MACE-MPA-0 (machine-learned potential) predicts that Pt2Al3 in P-3m1 (+1% uniaxial strain along [0001], other dimensions held) has an energy relative to the unstrained structure of 1.313 meV/atom and a uniaxial stress (tension positive) of 2.558 GPa.
CHGNet 0.3.0 (machine-learned potential) gives rock-salt MgO (+6.75% shear strain between [001] and [110]) an energy relative to the unstrained structure of 12.08 meV/atom and a shear stress of 6.007 GPa.
MEAM (force field) gives moissanite-6H (SiC) (+1.6% uniaxial strain along [0001]) an energy relative to the unstrained structure of 3.922 meV/atom and a uniaxial stress (tension positive) of 7.491 GPa.
GGA-PBEsol predicts that NaAlSi in P4/nmm (-1% biaxial strain in the (001) plane) has an energy relative to the unstrained structure of 1.501 meV/atom and a ⟨σ∥⟩ (tension positive) of -1.155 GPa.